Calculated properties

MACE-MPA-0 (machine-learned potential) gives a sheet of WS2 (+6% uniaxial strain along a shortest lattice vector, other dimensions held) a strain energy E_s of 30.37 meV per atom and a σ_2D (uniaxial, tensile positive) of 4.907 N/m.
MACE-MPA-0+D3(BJ) (machine-learned potential) gives La2ScAlO6 (I4/m, tetragonal) (+1% uniaxial strain parallel to [100]) a strain energy E_s of 0.875 meV per atom and a uniaxial stress (+ tensile, − compressive) of 2.323 GPa.
PET-OMAD-S (machine-learned potential) gives HfTiNb2Si4 (Pm) (-0.75% biaxial strain in the (100) plane) a strain energy E_s of 1.712 meV per atom and a ⟨σ_∥⟩ (tension positive) of -2.450 GPa.
SevenNet-l3i5 (machine-learned potential) predicts that BaPbSn2O6 (P4/mmm, tetragonal) (-2% uniaxial strain parallel to [110]) has a strain energy E_s of 3.894 meV per atom and a uniaxial stress (+ tensile, − compressive) of -4.356 GPa.